Calculated properties

monoclinic K4P3Br3 (space group Cm, monoclinic), 4.5 GPa by PBE+D4 → mean atomic volume 26.8 Å³ per atom